At the harmonic transition-state theory on rev-vdW-DF2 level, the reaction MoO2Br2* → MoOBr2* + O* on Si-terminated tetragonal MoSi2(112) precovered with 19.4 Mo per nm² (1.24 nm² cell) (remark: this method missed its lab check on clean surfaces' barriers; the surface itself rearranges; an adsorbed state may be short-lived; it may split as it lands; the barrier may be far too high, as the path may not begin at the reactant's lowest pose; may be too fast, as any rise to the separated fragments isn't counted) shows a log10 of the forward rate constant in s⁻¹ (200 °C) of 1.5, a log10 of the forward rate constant in s⁻¹ (300 °C) of 3.5 and a log10 of the forward rate constant in s⁻¹ (400 °C) of 4.9.
At the harmonic transition-state theory on r2SCAN+rVV10//rev-vdW-DF2 level, *CH3CH2OH → *CH2CH2OH + *H on CH2CHCH2*-precovered Rh(111), 3.0 CH2CHCH2* nm⁻² (lateral cell area: 1.01 nm²) (remark: the same calculation in rev-vdW-DF2 missed its lab check on clean surfaces' barriers; the slab's lower magnetic state isn't used) shows a log10 of the forward rate constant in s⁻¹ (200 °C) of 4.6, a log10 of the forward rate constant in s⁻¹ (300 °C) of 5.8, a log10 of the forward rate constant in s⁻¹ (400 °C) of 6.7 and a log10 of the backward rate constant in s⁻¹ (300 °C, per site at unit coverages) of 6.6.
At the harmonic transition-state theory on RPBE//rev-vdW-DF2 level, the reaction Ir(acac)(CO)2* → Ir(CH3C(O)CC(CH3)O)(CO)2* + H* on Ir(211) precovered with 7.7 NH per nm² (1.82 nm² cell, acac: acetylacetonate) (remark: it may split as it lands; the barrier may be far too high, as the path may not begin at the reactant's lowest pose; may be too fast, as any rise to the separated fragments isn't counted; the reactant is unbound in this method, so this means little) shows a log10 of the forward rate constant in s⁻¹ (200 °C) of 7.5, a log10 of the forward rate constant in s⁻¹ (300 °C) of 8.7 and a log10 of the forward rate constant in s⁻¹ (400 °C) of 9.6.
According to harmonic transition-state theory on RPBE//rev-vdW-DF2, the reaction Ru(hfac)2(CO)2* + O* → Ru(hfac)2(CO)* + CO2* on Ru(0001) precovered with 5.0 O per nm² (1.59 nm² cell, hfac: hexafluoroacetylacetonate) (remark: the barrier may be too high, as the path starts above the reactants' lowest state; a lower path, on which other bonds change too, may exist; may be too fast, as any rise to the separated fragments isn't counted) has a log10 of the forward rate constant in s⁻¹ (200 °C, per site at unit coverages) of -6.9, a log10 of the forward rate constant in s⁻¹ (300 °C, per site at unit coverages) of -3.5 and a log10 of the forward rate constant in s⁻¹ (400 °C, per site at unit coverages) of -1.0.
According to harmonic transition-state theory on rev-vdW-DF2, *MoI4 → *MoI3 + *I on CH3*-precovered Mo(110), 7.1 CH3* nm⁻² (lateral cell area: 1.12 nm²) (remark: this method missed its lab check on clean surfaces' barriers; the layer rearranges into a higher form than its reference, and a lower one may exist; an adsorbed state may be short-lived; may be too fast, as any rise to the separated fragments isn't counted) has a log10 of the forward rate constant in s⁻¹ (200 °C) of 6.9, a log10 of the forward rate constant in s⁻¹ (300 °C) of 7.9 and a log10 of the forward rate constant in s⁻¹ (400 °C) of 8.6.
According to harmonic transition-state theory on optB88-vdW//rev-vdW-DF2, the reaction CH3C* → CH2C* + H* on Ni/Si-terminated NiSi(010) (axes b < a < c) (remark: the same calculation in rev-vdW-DF2 missed its lab check on barriers) has a log10 of the forward rate constant in s⁻¹ (200 °C) of 6.8, a log10 of the forward rate constant in s⁻¹ (300 °C) of 7.8, a log10 of the forward rate constant in s⁻¹ (400 °C) of 8.5 and a log10 of the backward rate constant in s⁻¹ (300 °C, per site at unit coverages) of 6.0.
At the harmonic transition-state theory on optB88-vdW//rev-vdW-DF2 level, cyclo[CH2CH2CH2CH2CH2](ads) → cyclo[CH2CH2CH2CH2CH](ads) + H(ads) over Al-terminated Ni2Al3 (10-11) (remark: the same calculation in rev-vdW-DF2 missed its lab check on barriers) shows a log10 of the forward rate constant in s⁻¹ (200 °C) of 2.3, a log10 of the forward rate constant in s⁻¹ (300 °C) of 3.9, a log10 of the forward rate constant in s⁻¹ (400 °C) of 5.0, a log10 of the backward rate constant in s⁻¹ (300 °C, per site at unit coverages) of -0.6 and a log10 of the reaction probability per collision from the gas (300 °C) of -7.4.
According to harmonic transition-state theory on RPBE//rev-vdW-DF2, Cl elimination from adsorbed SiHCl3 to adsorbed SiHCl2 on Si-terminated CoSi2(111) carrying 4.0 Cp/nm² (lateral cell area: 1.49 nm²) (remark: the layer has a lower arrangement that the search missed; the barrier may be too low, as DFT didn't follow the whole path; the reactant is unbound in this method, so this means little) has a log10 of the forward rate constant in s⁻¹ (200 °C) of -11.3, a log10 of the forward rate constant in s⁻¹ (300 °C) of -7.1 and a log10 of the forward rate constant in s⁻¹ (400 °C) of -4.1.
According to harmonic transition-state theory on optB88-vdW//rev-vdW-DF2, Hf(HBr)(NH2)Br3(a) → Hf(NH2)Br3(a) + HBr(a), HfN(100), Hf/N termination (remark: the same calculation in rev-vdW-DF2 missed its lab check on barriers; freeing the products takes more than this barrier; a reactant or product has no intact minimum) has a log10 of the forward rate constant in s⁻¹ (200 °C) of 10.2, a log10 of the forward rate constant in s⁻¹ (300 °C) of 10.6 and a log10 of the forward rate constant in s⁻¹ (400 °C) of 10.8.
At the harmonic transition-state theory on RPBE//rev-vdW-DF2 level, AlClF2* → AlF2* + Cl* on Al/Ru-terminated RuAl(110) shows a log10 of the forward rate constant in s⁻¹ (200 °C) of 11.1, a log10 of the forward rate constant in s⁻¹ (300 °C) of 11.4, a log10 of the forward rate constant in s⁻¹ (400 °C) of 11.6, a log10 of the backward rate constant in s⁻¹ (300 °C, per site at unit coverages) of 12.0 and a log10 of the reaction probability per collision from the gas (300 °C) of 0.0.
At the harmonic transition-state theory on RPBE//rev-vdW-DF2 level, the surface reaction AlCl2(ads) + NiCl2(ads) → AlCl3(ads) + NiCl(ads) on Al-terminated NiAl(100) (remark: the saddle has no imaginary mode on a rigid slab; the saddle is only one stage's, and another may be higher; DFT didn't follow the whole path) shows a log10 of the forward rate constant in s⁻¹ (200 °C, per site at unit coverages) of 8.2, a log10 of the forward rate constant in s⁻¹ (300 °C, per site at unit coverages) of 8.9, a log10 of the forward rate constant in s⁻¹ (400 °C, per site at unit coverages) of 9.5 and a log10 of the backward rate constant in s⁻¹ (300 °C, per site at unit coverages) of 7.8.
At the harmonic transition-state theory on rev-vdW-DF2 level, SiH2CH3* → SiHCH3* + H* on Si/Ti-terminated Ti5Si3(0001) (remark: this method missed its lab check on barriers; the program warned about an electronic state) shows a log10 of the forward rate constant in s⁻¹ (200 °C) of 6.1, a log10 of the forward rate constant in s⁻¹ (300 °C) of 7.3, a log10 of the forward rate constant in s⁻¹ (400 °C) of 8.1 and a log10 of the backward rate constant in s⁻¹ (300 °C, per site at unit coverages) of 2.5.